Relaxed structures from a DFT study of the aqueous cleavage of the Sn-O bond of Sn(OH)-OSnOH (a cluster model of SnO) by HF with H3O⁺; 3 further explicit waters, its parts already together

They can include metastable forms and fragments. Learned potentials proposed many of the starting structures.

The reactants' complex (1 F, 12 H, 7 O and 2 Sn atoms, charge +1, singlet), relaxed in B3LYP-D4 in a continuum of water:
22
pbc="F F F"
O 1.956 -0.384 -0.46
Sn 2.148 1.51 0.742
O 1.122 2.439 -0.926
Sn -0.76 2.178 -2.002
O -0.412 -0.124 -1.79
F -0.492 -1.239 2.061
O 0.135 1.14 1.557
O -1.886 -1.39 -0.104
O -1.589 2.114 -0.083
O 1.649 -2.385 1.202
H 1.882 -1.209 0.122
H -0.455 -0.601 -2.636
H -1.392 -1.351 0.768
H -1.04 -0.611 -1.14
H -0.611 1.488 0.954
H -0.097 0.174 1.791
H -2.73 -0.94 0.056
H 1.133 -0.359 -1.013
H -2.504 1.789 -0.058
H 1.722 3.028 -1.416
H 1.425 -3.235 0.793
H 0.794 -2.032 1.583

The products' complex (1 F, 12 H, 7 O and 2 Sn atoms, charge +1, singlet), relaxed in B3LYP-D4 in a continuum of water:
22
pbc="F F F"
O -0.383 1.154 -1.871
Sn 0.97 2.241 -0.332
O 2.292 0.623 -0.553
Sn -0.144 -2.612 -0.513
O -1.259 -0.931 0.467
F 0.15 -1.396 -2.181
O 0.121 1.102 1.26
O 1.395 -0.756 2.746
O -2.954 0.562 -1.084
O 1.707 -1.699 0.277
H -1.338 1.104 -1.62
H -0.697 -0.136 0.787
H -3.523 1.184 -0.603
H -0.46 1.654 1.808
H -1.969 -0.524 -0.09
H 2.925 0.722 -1.281
H 2.21 -0.417 3.146
H 0.971 0.027 2.302
H -0.12 0.206 -2.014
H -3.518 0.177 -1.774
H 1.959 -0.783 -0.135
H 1.665 -1.502 1.258

An intermediate (1 F, 12 H, 7 O and 2 Sn atoms, charge +1, singlet), relaxed in B3LYP-D4 in a continuum of water:
22
pbc="F F F"
O -0.336 1.135 -1.615
Sn -2.386 0.228 -1.381
O -1.483 -1.583 -2.117
Sn 0.465 -2.603 -1.846
O 0.408 -1.948 0.184
F 1.318 -0.732 -2.297
O -1.324 1.461 2.267
O -1.731 -0.555 0.587
O 2.204 -0.127 1.038
O 0.756 2.081 0.624
H 0.46 -2.701 0.795
H 0.347 0.464 -1.902
H -1.987 -1.969 -2.853
H -0.531 1.812 1.793
H -1.011 1.223 3.153
H 2.998 -0.203 0.487
H -0.875 -1.105 0.507
H -1.587 0.154 1.284
H 1.579 -0.823 0.695
H 0.039 1.573 -0.795
H 1.288 2.891 0.605
H 1.39 1.325 0.786

The products' complex (1 F, 12 H, 7 O and 2 Sn atoms, charge +1, singlet), relaxed in B3LYP-D4 in a continuum of water:
22
pbc="F F F"
O 2.538 -0.928 -1.394
Sn 1.311 -1.803 0.635
O -0.266 -1.642 -0.758
Sn -2.626 1.528 0.257
O 1.492 1.599 -1.361
F -1.099 1.881 -1.138
O 1.268 0.449 1.081
O -0.617 -1.603 2.175
O -2.525 -0.636 -0.339
O -1.207 0.953 1.728
H 2.252 0.006 -1.543
H 1.913 2.447 -1.565
H -3.098 -0.867 -1.089
H 1.481 0.974 0.267
H 0.512 1.756 -1.368
H 0.039 -1.502 -1.668
H -1.329 -2.213 1.924
H -0.995 -0.683 2.068
H -1.302 1.477 2.54
H 3.5 -0.891 -1.264
H -1.58 -1.048 -0.533
H 0.338 0.746 1.347

The reactants' complex (1 F, 12 H, 7 O and 2 Sn atoms, charge +1, singlet), relaxed in B3LYP-D4 in a continuum of water:
22
pbc="F F F"
O 1.947 -0.351 -1.41
Sn 2.299 1.549 -0.559
O 0.219 1.922 -1.091
Sn -1.489 0.778 -1.814
O -0.508 -0.98 -0.753
F -0.641 -0.392 1.759
O 1.638 0.675 1.465
O -0.927 -2.318 3.569
O -2.231 1.246 0.526
O 0.287 0.122 -3.438
H -3.162 1.012 0.67
H -0.584 -0.883 0.24
H -0.828 -1.619 2.879
H 0.477 -0.923 -0.945
H 1.785 1.272 2.217
H 0.719 0.265 1.594
H -1.095 -3.133 3.074
H 2.725 -0.932 -1.408
H -1.703 0.66 1.137
H -0.03 2.841 -0.891
H 0.046 -0.663 -3.955
H 1.057 -0.147 -2.865
